Calculated properties

With DFT (r2SCAN), we obtain for substitutional Ti on the Ni site at the Σ3 (111)[1-10] symmetric tilt grain boundary of CsCl-type NiAl (on a Ni site at a distance of 2.6 Å from the grain boundary plane, 1 solute atom per 0.57 nm² of boundary) (remark: not checked against measurements) a segregation energy from a substitutional site in bulk NiAl (negative if bound) of -0.71 eV.